Simulation summary

Compound & System & Theory & Remark & Result \\
\hline
amorphous In-Ga-Zn-O (In:Ga:Zn = 1:1:2) & O atom (neighbours Ga at 1.79 Å (which has 4 O), Ga at 1.80 Å (4 O)), undefected host, quenched structure no. 7, broadening width 1 eV, energies corrected to reproduce the experimental peak in ZnO & LAK with a full core hole on r2SCAN geometries & not checked against measurements; a learned potential made the glass & σ$_{peak}$ (O K-edge absorption, 1st of 2 peaks) 1.01 Mb; O K-edge absorption cross section at the 2nd of 2 peaks 0.33 Mb \\
clean RuAl(110) slab & Co atom (bonded to 4 C and Co, and to 2 Al of the surface) of intact adsorbed dicobalt hexacarbonyl tert-butylacetylene, adsorption density 1.00 nm⁻² & RPBE ΔSCF on r2SCAN+rVV10 geometries & not checked against measurements; partly dissociated, with a bond stretched by over 18%; at best metastable, as a reacted form is lower; less sure for a transition metal in a compound & core-level Co 2p3/2 binding-energy shift (relative to Co bonded to 5 C and Co in gaseous CCTBA, after adding the adsorbate-free surface's work function) -3.28 eV \\
Zn$_{0.67}$Mg$_{0.33}$O in the flat-layer P6_3/mmc-type hexagonal structure (planarity imposed), cation sites 8.33% occupied by Sc and 4.17% vacant for charge neutrality & σ = 0, single SQS configuration, Zn$_{26}$Mg$_{16}$Sc$_4$O$_{48}$ & PBEsol & not checked against measurements & total energy relative to the wurtzite structure 1.6 meV per formula unit \\
Si dangling bond (backed by three O) with added O near the interface of SiO2 on Si(110) & 4.3 Å from interface 2 on the amorphous SiO$_2$ side & HISS & one site in one model; the site was built around H, so may be tight; a lower structure may be missing; not checked against measurements & E$_{bind}$ of O (isolated-atom reference, positive = stable against loss of the atom), same charge 0 with and without the atom 5.04 eV; E$_{bind}$ of O (isolated-atom reference, positive = stable against loss of the atom), same charge -1 with and without the atom 7.16 eV; dissociation energy to release a free O atom with the Fermi level at the VBM of Si (positive if bound) 3.96 eV; binding energy referenced to a single O atom in vacuum (Fermi level midway between the Si VBM and CBM, positive for exothermic binding) 5.08 eV; binding energy relative to an isolated O atom with the Fermi level at the Si conduction band minimum (positive = bound) 6.16 eV \\
S_Mo defect 2.5 Å below the Mo(111) surface & - & BEEF-vdW on rescaled rev-vdW-DF2 geometries & the same calculation in rev-vdW-DF2 missed its lab check on pure metals & ΔE for host + H$_2$S(g) → host with S replacing one Mo + H$_2$(g) + Mo(s) 1.61 eV; seg. energy (ref. like site at depth 5.2 Å, negative favors this site) -0.02 eV \\
(Y, V)-codoped t-ZrO$_2$ (P42/nmc) with dopants on 6.25% and 6.25% of cation sites, respectively & σ = 0, single SQS configuration, Zr$_{28}$Y$_2$V$_2$O$_{64}$ & HSE06 & not checked against measurements; the tetragonal cell is distorted, and is tetragonal only on average & shortest pseudocubic lattice parameter 5.086 Å; pseudocubic lattice parameter b$_{pc}$, with a$_{pc}$ ≤ b$_{pc}$ ≤ c$_{pc}$ 5.115 Å; length of the longest pseudocubic cell edge 5.205 Å \\
the reaction AlH(CH3)2Cl* + TiCl3* → Ti(CH3)Cl3* + AlH(CH3)Cl* on Al-terminated Al3Ti(110) & - & rev-vdW-DF2 & this method missed its lab check; a lower path, on which other bonds change too, may exist & ΔE‡ from the separately adsorbed reactants 0.82 eV \\
Fe substituting for Zn at the 180° domain wall on (21-30) in wurtzite ZnO & stepped IDB* (a kink each 2½ cells), propagating through movement of those kinks, net defect charge +1, one defect in each 89 Å² of wall & r2SCAN on r2SCAN+rVV10 geometries & not checked against measurements; uncorrected for its images' field, which can attract the wall & easier-direction activation barrier for a domain-wall step across the defect 0.486 eV; energy barrier for the domain wall to step through the defect in the harder direction 0.488 eV; maximum cumulative energy rise as the domain wall passes the defect, easier direction 0.565 eV; overall energy barrier for the domain wall to pass the defect, harder direction 0.565 eV \\